Calculations on SrYO(BO3) (P-62m) with DFT-r2SCAN yield an E_f of -3.25 eV/atom.
As measured, AlN (P63mc) has a formation enthalpy of -76.1 kcal/mol (298 K, dissociation pressure). With DFT-r2SCAN, we obtain for wurtzite aluminum nitride (P63mc) an E_f of -1.63 eV/atom.
With r2SCAN+rVV10, we obtain for Bi2MnSnS6 (C2/m) an E_f of -0.59 eV/atom.
With DFT-r2SCAN, we obtain for Zr6NS8O33F9 (P1) an E_f of -2.26 eV/atom.
With DFT-r2SCAN, we obtain for SrRuO3(O2) (C2/m) an E_f of -1.45 eV/atom.
With DFT-r2SCAN, we obtain for L12 Ni3Pt an E_f of -0.09 eV/atom.
Calculations on Fe2Ti2O7 (Cm) with r2SCAN+U yield an E_f of -2.44 eV/atom.
With r2SCAN+rVV10, we obtain for NiAu2As2 (P21/c) an E_f of -0.01 eV/atom.
Calculations on Ti2Ru5B4 (Pbam) (without spin polarization) with DFT-r2SCAN yield an E_f of -0.60 eV/atom.
Calculations on YFe5 (F-43m) with DFT-r2SCAN yield an E_f of 0.09 eV/atom.
With r2SCAN+rVV10, we obtain for La2FeTe4 (Immm) an E_f of -1.36 eV/atom.
Calculations on FeNi4Sn4 (P63/mmc) with DFT-r2SCAN yield an E_f of -0.12 eV/atom.